{"formula": "hydroxylated monoclinic HfO2(-111), with 2.3 terminal OH and 2.3 bridging OH per nm²", "case": "band of the C-C stretch of CH3 bonded to C (2 modes per cell) at the reacting site after the step O-H* + GaEt3 → O-GaEt2* + C2H6, 1.3 nm² cell", "xc": "PBEsol", "remark": "not checked against measurements; the product may have lower forms; rough, from few k-points", "infrared intensity (per cell, summed over both in-plane directions) [km/mol]": 19}
{"formula": "monoclinic Ga₂O₃", "case": "pair made of a Ga self-interstitial and Mg replacing Ga (Gaᵢ–Mg_Ga), charge +1, spin 1/2, on the Ga site with 6 O at a mean 2.00 Å, about C1 symmetry, nucleus: O with 2 Ga at 1.82 Å and 1 Mg at 2.05 Å, 2.92 Å from the atom with the most spin", "xc": "HSE06", "remark": "this charge is never the stable one", "principal ¹⁷O hyperfine value (smallest in size) [MHz]": -63.9, "principal ¹⁷O hyperfine value (middle in size) [MHz]": -64.3, "principal ¹⁷O hyperfine value (largest in size) [MHz]": -107, "core-polarization part of the isotropic ¹⁷O hyperfine coupling [MHz]": 10.7}
{"formula": "amorphous indium-gallium oxide (1:2 In:Ga)", "case": "O atom (bonded to 3 Ga; 2.63 Å from the defect) at an O vacancy holding one H (charge -1; as H on metal; the missing O was bonded to 2 In and 1 Ga; nearest metals In at 1.9 Å, In at 1.9 Å, Ga at 1.9 Å, In at 3.3 Å and Ga at 3.5 Å)", "xc": "r²SCAN", "remark": "such values missed their lab check; a learned potential made the glass; metals trap two of the electrons, and in HSE06 such forms are almost never as stable as charge +1", "quadrupole coupling C_Q of ¹⁷O [MHz]": 4.87, "field-gradient asymmetry η": 0.34}
{"formula": "step in which adsorbed cyclo[CH(SiI₂)CHCHCHCH] gives up I to the Si-terminated MoSi₂(101̄1) surface of hexagonal MoSi₂, leaving cyclo[CH(SiI)CHCHCHCH]*", "xc": "harmonic transition-state theory on optB88-vdW//rev-vdW-DF2", "remark": "the same calculation in rev-vdW-DF2 missed its lab check on barriers; the surface itself rearranges; the saddle has no imaginary mode on a rigid slab; the barrier may be too low, as DFT didn't follow the whole path", "log10 of the forward rate constant in s⁻¹ (200 °C)": 11.1, "log10 of the forward rate constant in s⁻¹ (300 °C)": 11.4, "log10 of the forward rate constant in s⁻¹ (400 °C)": 11.5, "log10 of the backward rate constant in s⁻¹ (300 °C, per site at unit coverages)": 2.4}
{"formula": "4H-SiC", "case": "pair made of vanadium replacing Si and F replacing C, 4H polytype, charge +3, spin 1/2, on the quasi-cubic site of C and the quasi-cubic site of Si, about C1 symmetry, nucleus: C with 3 Si at 1.86 to 1.92 Å and 1 V at 1.89 Å, 1.89 Å from the atom with the most spin", "xc": "r²SCAN on HSE06 geometries", "remark": "in a test radical the isotropic part was over 25% off the all-electron value", "isotropic ¹³C hyperfine coupling a [MHz]": -17.4, "axial ¹³C hyperfine coupling b (A∥ = a + 2b) [MHz]": -1.32}
{"formula": "the transition state of the gas-phase protolysis TaH3Cp2 + N2H4 → TaH3(NH2NH)Cp + CpH", "case": "singlet path", "xc": "ωB97X-D3(BJ)", "H-C distance (forming bond) [Å]": 1.31, "H-C Mayer bond order (forming bond)": 0.59}
{"formula": "AlH(CH3) adsorbed on Al-terminated θ-CuAl2(001) precovered with 3.8 (Cp) per nm²", "case": "lateral cell area: 1.83 nm²", "xc": "optB88-vdW//rev-vdW-DF2", "remark": "the same calculation in rev-vdW-DF2 missed its lab check on clean surfaces; the surface itself rearranges; an adsorbed state may be short-lived; the search may have missed a lower arrangement of the layer", "formation energy (against Al(s) and CH4(g)) [eV]": 1.06}
{"formula": "the aqueous oxidation of the Ge-Ge bond of GeH2(OH)-GeH3 (a cluster model of germanium) by ClO⁻", "case": "3 further explicit waters, etchant at 1 mol/L, multistep oxidation", "xc": "ωB97M-V/SMD//B3LYP-D4", "remark": "this method missed its lab check; the change with temperature is unreliable; only the oxidant's O transfer was searched, and its Cl transfer may be much faster; ωB97M-V's barriers for Ge and SiGe are far above those from measured etch rates", "Gibbs energy barrier at 80 °C (largest rise from the reactants or any minimum reached first) [kJ/mol]": 105.7, "log10 of the Eyring rate per bond in s⁻¹ (80 °C, 1 mol/L of etchant)": -2.8}
{"formula": "InSb (space group F-43m) doped with 4.5×10²⁰ cm⁻³ Se occupying 3.12% of the Sb sublattice", "case": "periodically repeated neutral impurity, at the pure host's r2SCAN+rVV10 lattice constants, SOC not included", "xc": "TASK on r²SCAN geometries", "remark": "the same calculation in HSE06 missed its lab check", "theoretical change in the band gap (undoped host with as many electrons in jellium) [eV]": -0.009}
{"formula": "(K, Ta) co-doped Ruddlesden-Popper Sr₅Ti₄O₁₃ (1 K on Sr sites and 1 Ta on Ti sites per 2 formula units)", "case": "lowest-energy arrangement found, stress-free relaxation, SG C2, a ≤ b per the ideal Ruddlesden-Popper cell, single domain at 0 K with strain fixed", "xc": "PBEsol", "remark": "the same calculation in r2SCAN+rVV10 missed its lab check; the cell is polar, so this may be a frozen ferroelectric's response", "permittivity between fields of ±1 MV/cm (along b)": 139, "polarization induced by 1 MV/cm (along b) [μC/cm²]": 12.25, "energy density stored at 1 MV/cm (along b) [J/cm³]": 4.88}
{"formula": "SiH2(NHtBu)2 adsorbed on Si(100)-(2×1), with one NH2 and one H on each dimer, and every NH2 on the same side of the row", "case": "non-dissociative adsorption, θ = 0.42 nm⁻²", "xc": "RPBE-D3//r²SCAN+rVV10", "remark": "not checked against measurements", "adsorption energy (negative if bound) [eV]": -0.67}
{"formula": "the aqueous cleavage of the Si-O bond of Si(OH)3-OPO(OH)2 (a cluster model of phosphosilicate glass) by HF2⁻ with NH4⁺", "case": "3 further explicit waters, etchant at 1 mol/L, its parts already together, associative path", "xc": "PBE0-D3(BJ)/SMD//B3LYP-D4", "remark": "this method missed its lab check", "Gibbs energy of the reactant complex relative to the separated reactants (25 °C) [kJ/mol]": -35.6, "Gibbs energy of the first transition state relative to the separated reactants (Si-F forms and 2 H transfers, 25 °C) [kJ/mol]": 3.4, "Gibbs energy of the intermediate relative to the separated reactants (adduct, 25 °C) [kJ/mol]": -31.4, "Gibbs energy of the second transition state relative to the separated reactants (Si-O breaks and H transfer, 25 °C) [kJ/mol]": -21.4, "Gibbs energy of the product complex relative to the separated reactants (25 °C) [kJ/mol]": -47.0}
{"formula": "ordered AlSb₀.₁₂₅As₀.₈₇₅", "sg": "F4̄3m", "case": "Se replacing Sb (Se_Sb), ordered phase of the alloy", "xc": "r²SCAN", "Bader charge of the Se atom (defect charge +1) [e]": -1.61}
{"formula": "tetragonal (P42/nmc) HfO₂ co-doped with 6.25 at.% Si and 6.25 at.% Sn (cation basis)", "case": "stress-free, Hf₂₈Si₂Sn₂O₆₄ SQS supercell, one configuration", "xc": "r²SCAN", "remark": "not checked against measurements; the tetragonal cell is distorted, and is tetragonal only on average", "shortest edge of the pseudocubic cell [Å]": 5.039, "middle edge of the pseudocubic cell [Å]": 5.073, "longest edge of the pseudocubic cell [Å]": 5.266}
{"formula": "(101) surface of α-cristobalite SiO₂ with a single-silanol density of 4.9 nm⁻²", "case": "Hf atom (in C8H21HfN2S; bonded to 2 N and S, and to 2 O of the surface) of the adsorbed product of the step O-Hf(NEt2)3* + H2S → O-Hf(NEt2)2(SH)* + HNEt2 (earlier: Hf(NEt2)4 binds at O-H and loses NEt2 as HNEt2), at a coverage of 0.61/nm²", "xc": "r²SCAN on r²SCAN+rVV10 geometries", "remark": "the product may have lower forms", "Bader charge of Hf (ground state) [e]": 2.38, "Bader charge of Hf (with the core hole, counting its charge) [e]": 2.37, "adsorbate's gain of Bader electrons with the core hole (which overstates the charge transfer)": 0.21}
{"formula": "Si2CN4", "sg": "Aea2", "case": "interstitial Cu", "xc": "G0W0 from r²SCAN + r²SCAN relaxation energies", "remark": "a lower state may be missing; less sure for a partly filled d or f shell; the host's gap may be too narrow; not converged with the cell's size; not checked against measurements", "transition level above valence band (+2/+1) [eV]": 1.09, "transition level above valence band (+1/-1) [eV]": 4.42}